Simulation summary

Task: estimate the r2SCAN+rVV10 result for Ca5Se4S (space group Immm).
Answer: second-order elastic constant C11 105 GPa, second-order elastic constant C12 19.9 GPa, second-order elastic constant C13 42.3 GPa, second-order elastic constant C22 126 GPa, second-order elastic constant C23 19.9 GPa and second-order elastic constant C33 104 GPa

Task: estimate the r2SCAN meta-GGA result for In2Au2Ba (space group Pnma).
Answer: second-order elastic constant C44 26.8 GPa, second-order elastic constant C55 18.2 GPa and second-order elastic constant C66 12.9 GPa

Task: estimate the r2SCAN meta-GGA result for Ni2TiMg (space group P4/mmm).
Answer: second-order elastic constant C11 173 GPa, second-order elastic constant C12 113 GPa, second-order elastic constant C13 79.0 GPa, second-order elastic constant C33 150 GPa, second-order elastic constant C44 62.5 GPa and second-order elastic constant C66 72.4 GPa

Task: estimate the r2SCAN meta-GGA result for LiSrAl3N4 (space group P-1).
Answer: second-order elastic constant C11 255 GPa, second-order elastic constant C12 83.6 GPa, second-order elastic constant C13 75.1 GPa, second-order elastic constant C22 257 GPa, second-order elastic constant C23 72.3 GPa and second-order elastic constant C33 282 GPa

Task: estimate the r2SCAN+U result for Mn3Cr2Nb(PO4)6 (space group P1).
Answer: second-order elastic constant C45 -0.1 GPa, second-order elastic constant C46 6.9 GPa and second-order elastic constant C56 5.4 GPa

Task: estimate the r2SCAN meta-GGA result for Sn2PdSr (space group Cmcm).
Answer: second-order elastic constant C44 33.2 GPa, second-order elastic constant C55 26.0 GPa and second-order elastic constant C66 20.1 GPa

Task: estimate the r2SCAN meta-GGA result for PdSr4 (space group Pm-3m).
Answer: second-order elastic constant C11 37.5 GPa, second-order elastic constant C12 11.5 GPa and second-order elastic constant C44 11.4 GPa

Task: estimate the r2SCAN meta-GGA result for orthorhombic perovskite neodymium scandate.
Answer: second-order elastic constant C11 288 GPa, second-order elastic constant C12 116 GPa, second-order elastic constant C13 131 GPa, second-order elastic constant C22 265 GPa, second-order elastic constant C23 115 GPa and second-order elastic constant C33 294 GPa

Q: What does r2SCAN+rVV10 give for MgCa3Te4 (space group Cmmm)?
A: The second-order elastic constant C11 is 80.0 GPa, the second-order elastic constant C12 is 18.9 GPa, the second-order elastic constant C13 is 33.0 GPa, the second-order elastic constant C22 is 92.1 GPa, the second-order elastic constant C23 is 20.0 GPa and the second-order elastic constant C33 is 78.3 GPa.

Q: What does r2SCAN meta-GGA give for Sn5Cu2Ca5 (space group Immm)?
A: The second-order elastic constant C11 is 113 GPa, the second-order elastic constant C12 is 25.4 GPa, the second-order elastic constant C13 is 31.9 GPa, the second-order elastic constant C22 is 86.7 GPa, the second-order elastic constant C23 is 32.2 GPa and the second-order elastic constant C33 is 71.8 GPa.

Task: estimate the r2SCAN+U result for RuFeSrO6 (space group P312).
Answer: second-order elastic constant C11 220 GPa, second-order elastic constant C12 104 GPa, second-order elastic constant C13 63.8 GPa, second-order elastic constant C33 116 GPa, second-order elastic constant C44 41.9 GPa and second-order elastic constant C15 -17.2 GPa

Task: estimate the r2SCAN+rVV10 result for InBi3S6 (space group Cmc21).
Answer: second-order elastic constant C11 91.3 GPa, second-order elastic constant C12 27.8 GPa, second-order elastic constant C13 53.0 GPa, second-order elastic constant C22 84.6 GPa, second-order elastic constant C23 38.4 GPa and second-order elastic constant C33 105 GPa

Task: estimate the r2SCAN+U+rVV10 result for CoSr2O2Br2 (space group I4/mmm).
Answer: second-order elastic constant C11 139 GPa, second-order elastic constant C12 73.6 GPa, second-order elastic constant C13 28.1 GPa, second-order elastic constant C33 40.2 GPa, second-order elastic constant C44 30.4 GPa and second-order elastic constant C66 73.4 GPa

Q: What does r2SCAN+rVV10 give for In5P3S3 (space group Pmm2)?
A: The second-order elastic constant C44 is 18.7 GPa, the second-order elastic constant C55 is 30.6 GPa and the second-order elastic constant C66 is 5.3 GPa.

Q: What does r2SCAN+rVV10 give for ThCeSr2P4 (space group P2/m)?
A: The second-order elastic constant C44 is 50.7 GPa, the second-order elastic constant C55 is 50.7 GPa, the second-order elastic constant C66 is 46.6 GPa, the second-order elastic constant C15 is -15.4 GPa, the second-order elastic constant C25 is 15.3 GPa and the second-order elastic constant C35 is 0.1 GPa.

Q: What does r2SCAN meta-GGA give for TiNi3Se2S2 (space group Cmm2)?
A: The second-order elastic constant C44 is 15.6 GPa, the second-order elastic constant C55 is 21.8 GPa and the second-order elastic constant C66 is 28.7 GPa.